Calculated properties

Q: What does vdW-DF2 give for Bi8Te3S9 (Pm) (remark: doubtful: the cell and its end members may not have kept one structure)?
A: The E_mix (ref. Bi2S3 and Bi2Te3, both Pnma) is 18.30 meV atom⁻¹.